one nitrogen atom incorporated on the ruthenium sublattice of RuAl at 4.2 Å below the Al/Ru-terminated (110) face, optimized geometry has N off its nominal site by BEEF-vdW on rescaled rev-vdW-DF2 geometries (remark: the same calculation in rev-vdW-DF2 missed its lab check on pure metals) => substitutional impurity formation energy (μ_N set by gaseous NH3 minus 3/2 H2, μ_Ru by bulk solid Ru) 3.05 eV
In substituting for one Al atom at a depth of 2.1 Å in Al/Co-terminated CoAl(110) by RPBE on rescaled rev-vdW-DF2 geometries (remark: the same calculation in rev-vdW-DF2 missed its lab check on pure metals; run without spin, though it may be magnetic) => substitutional impurity formation energy (μ_In set by gaseous InH3 minus 3/2 H2, μ_Al by bulk solid Al) 0.46 eV, E_seg (vs. equivalent site 4.1 Å deep, negative when this site is preferred) -0.04 eV
S in place of one Si atom 2.6 Å below the Si-terminated MnP-type RhSi(011) surface, axes b < a < c by RPBE on rescaled rev-vdW-DF2 geometries (remark: the same calculation in rev-vdW-DF2 missed its lab check on pure metals) => reaction energy for substituting S for Si, consuming H2S(g) and releasing H2(g) and Si(s) 2.09 eV
single Pt impurity on a lattice site in the uppermost plane of the stepped (10-15) surface of Ru by rev-vdW-DF2 (remark: this method missed its lab check on pure metals) => E_sub (Pt replacing Ru, solid Pt and Ru as references) -0.83 eV, E_seg (vs. equivalent site 3.9 Å deep, negative when this site is preferred) -0.81 eV
Al in place of one Ni atom 5.0 Å below the Ni/Si-terminated NiSi(010) surface, axes b < a < c by RPBE on rescaled rev-vdW-DF2 geometries (remark: the same calculation in rev-vdW-DF2 missed its lab check on pure metals) => ΔE for host + Al(s) → host with Al replacing one Ni + Ni(s, ferromagnetic) 1.89 eV
Pt in place of one Si atom in the top plane of the Ru/Si-terminated CsCl-type RuSi(110) surface by RPBE on rescaled rev-vdW-DF2 geometries (remark: the same calculation in rev-vdW-DF2 missed its lab check on pure metals) => E_sub (Pt replacing Si, solid Pt and Si as references) 1.27 eV, E_seg (vs. equivalent site 4.2 Å deep, negative when this site is preferred) -1.23 eV
Si in place of one Ti atom 0.6 Å below the Si/Ti-terminated C54-TiSi2(131) surface, a < b < c setting by r2SCAN+rVV10 on rescaled rev-vdW-DF2 geometries (remark: the same calculation in rev-vdW-DF2 missed its lab check on pure metals; metastable, as a structure with a displaced host atom lies lower) => E_sub (Si replacing Ti, solid Si and Ti as references) 3.07 eV, E_seg (vs. equivalent site 4.6 Å deep, negative when this site is preferred) -1.12 eV
single Sn_Al defect 1.1 Å beneath the Al-terminated Al3Ta(110) surface by RPBE on rescaled rev-vdW-DF2 geometries (remark: the same calculation in rev-vdW-DF2 missed its lab check on pure metals) => impurity formation energy E_form for Sn in place of Al, relative to the elemental solids α-Sn and Al 0.78 eV, E_seg (vs. equivalent site 4.0 Å deep, negative when this site is preferred) -0.68 eV